First-principles data

formula; space group; system; functional; remark; formation energy [eV]
tetragonal MoWGeSi3; P4/mmm; neutral germanium monovacancy (VGe), relative to the pure elements, supercell of 48 atoms; DFT (PBEsol); -; 2.26
GaGe2Sb; I-42d; neutral Sb vacancy, 32-atom cell, from the pure elements; DFT (PBEsol); -; 2.70
rhombohedral Ni9LaMg2; R-3m; neutral nickel monovacancy (VNi) (site 2 of 3), relative to the pure elements, supercell of 36 atoms; hybrid DFT (HSE06); doubtful: it includes the strain energy of another functional's geometry; 0.33
Pt2NiCu5; Pbam; neutral Ni vacancy, 32-atom cell, from the pure elements; DFT (r2SCAN); -; 0.95